Simulation summary

Compound, Symmetry, Case, Functional, Remark, Result
Cr2PbK2O8, R-3m, "neutral point defect V_O (site 2 of 2), 26-atom supercell, elemental reference states", DFT-HSE06, doubtful: it includes the strain energy of another functional's geometry, defect formation enthalpy ΔH_f 2.1 eV
TiHfGe, P4/nmm, "neutral point defect Ge_Ti, 24 atoms per supercell", DFT-HSE06, -, "near-Fermi-level density of states (DOS, window half-width ≈ 0.4 eV) 0.461 states/eV per atom"
Li2SrSnSe4, I-42m, -, DFT-HSE06, -, a-axis lattice constant 7.021 angstrom; lattice parameter c 8.320 angstrom; density 4.341 g/cc; average nearest-neighbor distance 2.631 angstrom; shortest interatomic distance 2.522 angstrom
HfY2N3, P-3m1, "point defect Sn_Hf, 1 out of 4", vdW-DF-cx, -, "near-Fermi-level density of states (DOS, window half-width ≈ 0.4 eV) 0.224 states/eV per atom"